| Formula | Space group | Method | Result |
|---|---|---|---|
| C20H22Cl2N2O6PdS2 | P-1 | r²SCAN+rVV10 | mean N Bader volume 6.8 Å3; mean H Bader volume 5.9 Å3; mean Pd Bader volume 18.5 Å3; mean C Bader volume 10.1 Å3; mean O Bader volume 16.6 Å3; mean S Bader volume 17.6 Å3 |
| SrLa2Co3O9 | P-1, #2 | r²SCAN+U | mean Sr Bader volume 15.1 Å3; mean La Bader volume 17.0 Å3; mean Co Bader volume 6.9 Å3; mean O Bader volume 11.0 Å3 |
| Pd3CuAu2 | Cmmm, #65 | r2SCAN meta-GGA | mean Pd Bader volume 15.3 Å3; mean Cu Bader volume 11.3 Å3; mean Au Bader volume 17.1 Å3 |
| Ca14MgAl | Amm2, #38 | r2SCAN meta-GGA | mean Ca Bader volume 33.9 Å3; mean Mg Bader volume 72.0 Å3; mean Al Bader volume 70.2 Å3 |
| Sr5Br8Cl2 | P4/n, #85 | r²SCAN+rVV10 | mean Sr Bader volume 19.0 Å3; mean Br Bader volume 37.2 Å3; mean Cl Bader volume 29.2 Å3 |
| K3Ta2AsSe11 | Cc, #9 | r²SCAN+rVV10 | mean K Bader volume 22.0 Å3; mean Ta Bader volume 13.3 Å3; mean As Bader volume 24.1 Å3; mean Se Bader volume 32.0 Å3 |
| HfGa4Al | P21/m, #11 | r2SCAN meta-GGA | mean Hf Bader volume 15.7 Å3; mean Ga Bader volume 18.6 Å3; mean Al Bader volume 13.9 Å3 |
| CsHgBr2 | I-42m, #121 | r²SCAN+rVV10 | mean Cs Bader volume 37.8 Å3; mean Hg Bader volume 27.8 Å3; mean Br Bader volume 39.0 Å3 |
| Ca2MnAl2Si3O13 | P21/m, #11 | r²SCAN+U | mean Ca Bader volume 12.0 Å3; mean Mn Bader volume 6.6 Å3; mean Al Bader volume 3.4 Å3; mean Si Bader volume 2.8 Å3; mean O Bader volume 14.8 Å3 |
| Ca (calcium) | R-3m, #166 | r2SCAN meta-GGA | mean Ca Bader volume 37.5 Å3 |
| erbium nickelate perovskite | P21/c, #14 | r²SCAN+U | mean Er Bader volume 11.9 Å3; mean Ni Bader volume 7.3 Å3; mean O Bader volume 10.9 Å3 |
| BaFe2AsP | I4mm | r2SCAN meta-GGA | mean Ba Bader volume 26.0 Å3; mean Fe Bader volume 12.8 Å3; mean As Bader volume 26.3 Å3; mean P Bader volume 24.2 Å3 |